Computed values

Q: What does RPA@r2SCAN give for delta-tungsten carbide?
A: The formation energy from the elements is -0.23 eV/atom.
Experiment gives it a formation enthalpy of -38.1 kJ/mol (hexagonal, 298 K, error above 10%).